Computed values

We ran DFT-r2SCAN on tetragonal VPd6In [P4/mmm, No. 123] (under an applied pressure of 10 GPa) and found that its volume is 14.5 Å³ per atom.